Simulation summary

crystal & symmetry & system & method & remark & result \\
\hline
In4GaAs5 & I-4 & - & r2SCAN meta-GGA & doubtful: the gap is so narrow that the bands may be inverted & directional harmonic mean hole mass ⟨1/mh*⟩⁻¹ 0.041 m_0 \\
orthorhombic Cu₂GeS₃ & Cmc2₁ & - & DFT-LDA & doubtful & directional harmonic mean hole mass ⟨1/mh*⟩⁻¹ 0.855 m_0 \\
orthorhombic Cd₂HgS₂Se & Imm2 & - & mBEEF & - & directional harmonic mean hole mass ⟨1/mh*⟩⁻¹ 0.248 m_0 \\
tetragonal BiNbO₄ & I4₁/a & - & r2SCAN+rVV10 & - & directional harmonic mean hole mass ⟨1/mh*⟩⁻¹ 1.234 m_0 \\
CsInBiH & P3m1 & - & LAK & doubtful: the gap is so narrow that the bands may be inverted & directional harmonic mean hole mass ⟨1/mh*⟩⁻¹ 0.064 m_0 \\
tetragonal Sr₂AgSbO₆ & I4/m & - & DFT-LDA & doubtful & directional harmonic mean hole mass ⟨1/mh*⟩⁻¹ 1.428 m_0 \\
trigonal Y₂CI₂ & P3̄m1 & atomically thin sheet, 1 monolayer & r2SCAN+rVV10 & - & directional harmonic mean hole mass ⟨1/mh*⟩⁻¹ 0.363 m_0 \\
orthorhombic Zr₂TiSnO₈ & Pmma & - & DFT (PBEsol) & - & directional harmonic mean hole mass ⟨1/mh*⟩⁻¹ 2.120 m_0; Γ-point frequency of the computational cell's topmost phonon branch 801.1 cm-1 \\
triclinic Cu₂Al₂Se₂TeS & P1 & - & MS0 & - & directional harmonic mean hole mass ⟨1/mh*⟩⁻¹ 0.465 m_0; enthalpy of mixing ΔH_mix from the Cc end members CuAlSeTe and CuAlSeS 18.78 meV atom⁻¹ \\
orthorhombic Al₄ZrSiO₁₀ & Amm2 & - & DFT (PBEsol) & - & directional harmonic mean hole mass ⟨1/mh*⟩⁻¹ 1.285 m_0; VRH shear modulus G 90.81 GPa; E_Hill 235.5 GPa; Γ-point frequency of the computational cell's topmost phonon branch 908.4 cm-1; ν_VRH 0.297; polycrystalline longitudinal elastic wave velocity vl 8.934 km/s \\
monoclinic Mg₂Cd₂Zn₄Te₅Se₃ & Pm & - & r2SCAN meta-GGA & - & directional harmonic mean hole mass ⟨1/mh*⟩⁻¹ 0.328 m_0; enthalpy of mixing ΔH_mix from the R3m end members MgCdZn₂Te₄ and MgCdZn₂Se₄ 11.56 meV atom⁻¹ \\
monoclinic RbKSb₂S₄ & C2 & - & AM05 & - & directional harmonic mean hole mass ⟨1/mh*⟩⁻¹ 1.438 m_0 \\
rhombohedral BaSrTe₂ & R3m & - & DFT (PBEsol) & - & directional harmonic mean hole mass ⟨1/mh*⟩⁻¹ 0.339 m_0; VRH shear modulus G 17.49 GPa; E_Hill 44.60 GPa; elastic stiffness constant C11 50.35 GPa; elastic stiffness constant C12 23.08 GPa \\
Al3B5N5P3 & Cm & - & optB88-vdW & - & directional harmonic mean hole mass ⟨1/mh*⟩⁻¹ 0.499 m_0 \\
monoclinic Na₃Li₂RuO₄ & C2 & - & DFT (PBEsol) & doubtful & directional harmonic mean hole mass ⟨1/mh*⟩⁻¹ 2.442 m_0 \\
monoclinic Cs₂TiF₄Cl₂ & C2/m & - & DFT (PBEsol) & doubtful & directional harmonic mean hole mass ⟨1/mh*⟩⁻¹ 3.841 m_0 \\
monoclinic Mg₄AlGa₃S₁₀ & Cm & - & rev-vdW-DF2 & - & directional harmonic mean hole mass ⟨1/mh*⟩⁻¹ 0.797 m_0; enthalpy of mixing ΔH_mix from the P3̄m1 end members Mg₂Ga₂S₅ and Mg₂Al₂S₅ 0.219 meV atom⁻¹ \\
monoclinic Ag₂CdHg₃Al₂S₈ & C2 & - & DFT (PBEsol) & - & directional harmonic mean hole mass ⟨1/mh*⟩⁻¹ 0.249 m_0; enthalpy of mixing ΔH_mix from the Ama2 end members AgCd₂AlS₄ and AgHg₂AlS₄ -1.144 meV atom⁻¹ \\
tetragonal CdHg₂ZnS₄ & I4̄2m & - & DFT (PBEsol) & - & directional harmonic mean hole mass ⟨1/mh*⟩⁻¹ 0.126 m_0; VRH shear modulus G 19.78 GPa; E_Hill 53.86 GPa; elastic stiffness constant C11 80.48 GPa; elastic stiffness constant C12 57.65 GPa \\
orthorhombic BeHgZn₃Te₅ & Imm2 & - & DFT (PBEsol) & - & directional harmonic mean hole mass ⟨1/mh*⟩⁻¹ 0.183 m_0; VRH shear modulus G 23.35 GPa; E_Hill 60.67 GPa; ν_VRH 0.299; polycrystalline longitudinal elastic wave velocity vl 3.627 km/s \\
Rb2Cd2OSeS & P-1 & - & r2SCAN meta-GGA & - & directional harmonic mean hole mass ⟨1/mh*⟩⁻¹ 0.770 m_0; enthalpy of mixing ΔH_mix from the C2/m end members Rb₂Cd₂OSe₂ and Rb₂Cd₂OS₂ 2.093 meV atom⁻¹ \\
CsMnInCl6 & P312 & - & vdW-DF2 & doubtful & directional harmonic mean hole mass ⟨1/mh*⟩⁻¹ 5.099 m_0 \\
tetragonal Pb₄SnSSe₄ & I4/m & - & r2SCAN meta-GGA & - & directional harmonic mean hole mass ⟨1/mh*⟩⁻¹ 0.119 m_0 \\
monoclinic NaTaBr₆ & C2/m & atomically thin sheet, 1 monolayer & SG4 & - & directional harmonic mean hole mass ⟨1/mh*⟩⁻¹ 2.267 m_0 \\
hexagonal NaBeP & P6̄m2 & - & mTASK & - & directional harmonic mean hole mass ⟨1/mh*⟩⁻¹ 0.428 m_0 \\
hexagonal PbAt₂ & P6₃mc & atomically thin sheet, 4-layer & mBEEF & - & directional harmonic mean hole mass ⟨1/mh*⟩⁻¹ 3.695 m_0 \\
monoclinic WMoS₂Se₂ & P2/m & - & MS1 & - & directional harmonic mean hole mass ⟨1/mh*⟩⁻¹ 0.949 m_0 \\
monoclinic HfSn₂S₄Se₂ & C2/m & - & HSE06+D3(BJ) & doubtful & directional harmonic mean hole mass ⟨1/mh*⟩⁻¹ 0.507 m_0 \\
monoclinic CsRbAg₆TeS₃ & Cm & - & HISS+SOC & - & directional harmonic mean hole mass ⟨1/mh*⟩⁻¹ 0.721 m_0; enthalpy of mixing ΔH_mix from the C2/m end members CsRbAg₆Te₄ and CsRbAg₆S₄ 0.733 meV atom⁻¹ \\
trigonal NiRe₂O₈ & P3̄m1 & atomically thin sheet, 2-layer & rVV10 & - & directional harmonic mean hole mass ⟨1/mh*⟩⁻¹ 2.631 m_0; largest atomic spin magnetic moment 1.624 Bohr magnetons \\
monoclinic YInSe₃ & P2₁/m & - & DFT (PBEsol) & - & directional harmonic mean hole mass ⟨1/mh*⟩⁻¹ 0.398 m_0; VRH shear modulus G 9.71 GPa; E_Hill 25.84 GPa; ν_VRH 0.330; polycrystalline longitudinal elastic wave velocity vl 2.768 km/s \\
monoclinic BeZn₃SeTe₃ & Cm & - & DFT (PBEsol) & - & directional harmonic mean hole mass ⟨1/mh*⟩⁻¹ 0.294 m_0; VRH shear modulus G 27.33 GPa; E_Hill 70.35 GPa; ν_VRH 0.287; polycrystalline longitudinal elastic wave velocity vl 4.062 km/s; transverse sound velocity vt of the polycrystalline aggregate 2.220 km/s \\